DFT results

We ran RPBE on rescaled r²SCAN geometries on the Ru-Cl pair (Ru on Cu's site and Cl on Cu's site) in Cu in Fm-3m (108-site supercell, 2.38 Å apart, on lattice sites 2.53 Å apart, sharing 4 host neighbours) (remark: the same calculation in r2SCAN missed its lab check on indium's pairs in Cu and Ag; the interaction reaches far, so further shells and periodic images may matter) and found that its pair binding energy (positive when binding is favorable) is -0.029 eV.